{"formula": "beta-Si3N4", "sg": "P63/m", "case": "Hf on Si's site", "xc": "r2SCAN with HSE06 band edges", "remark": "such peaks were too low in GaN", "luminescence band maximum for radiative capture of a hole by the defect with charge -1 [eV]": 3.55}